Computed values

Q: What does r2SCAN give for HgZnSn2Sb4 in No. 42?
A: The computed band gap is 0.00 eV.

Q: What does r2SCAN+D3(BJ) give for α-oxygen (O) (started as C2/m)?
A: The computed band gap is 2.70 eV.